Calculated properties

| Crystal | Symmetry | Case | Functional | Remark | Highest optical phonon frequency at Γ [cm-1] |
|---|---|---|---|---|---|
| Ta-Nb-Ga compound TaNb2Ga | P4/mmm, #123 | - | PET-OMAD-S (machine-learned potential) | without LO-TO splitting | 218 |
| hafnium nickel phosphide (HfNi2P2) | I4/mmm, #139 | - | PBEsol | without LO-TO splitting | 479 |
| TiSiN2O | Cc, #9 | - | PET-OMAD-S (machine-learned potential) | without LO-TO splitting | 940 |
| arsenopyrite-type FeAsTe | - | -2% uniaxial deformation along [010] | PBEsol | without LO-TO splitting | 341 |
| Zr-Ga compound Zr2Ga | I4/mcm, #140 | - | HISS | without LO-TO splitting | 238 |
| BaZn2AgSi | I4mm | - | PBEsol | without LO-TO splitting | 256 |
| Sr2CAs2BrI | Cm, #8 | - | r2SCAN | without LO-TO splitting | 1107 |
| Nb-Rh-Ni compound NbRhNi | P6_3/mmc, #194 | - | PET-OMat-S (machine-learned potential) | without LO-TO splitting | 240 |
| magnesium vanadium oxide (Mg2V2O7) | C2/m, #12 | - | PBEsol | without LO-TO splitting | 909 |
| AgCuHgGeSe4 | I-4 | +0.5% biaxial strain in the (100) plane | PBEsol | without LO-TO splitting | 255 |
| Pd-Au-Zn compound PdAu2Zn2 | R-3m, #166 | external pressure of 3 GPa | SevenNet-0 (machine-learned potential) | without LO-TO splitting | 153 |
| Ba2PbSnSe3S | Pm, #6 | -1% uniaxial deformation along [001] | PBEsol | without LO-TO splitting | 188 |